DFT results

AlEt3 adsorbed on hydroxylated monoclinic HfO2(-111), with 2.3 terminal OH and 2.3 bridging OH per nm², associative (non-dissociative) adsorption at 0.76 nm⁻²; r²SCAN+rVV10 (remark: a bond of the surface opens); substrate deformation energy E<sub>def</sub>,sub 0.81 eV; molecular deformation energy on adsorption 0.91 eV; ΔE<sub>int</sub> of the deformed adsorbate and slab -3.97 eV; ΔE<sub>c</sub>,nl on adsorption (nonlocal dispersion term) -0.67 eV
gas-phase dissociative ionization e⁻ + Si(NHtBu)2 → Si(NHtBu)⁺ + NHtBu + 2 e⁻; PBE0-D3(BJ)//ωB97X-D3(BJ) (remark: not checked against measurements); thermodynamic threshold (T = 0 K) 10.12 eV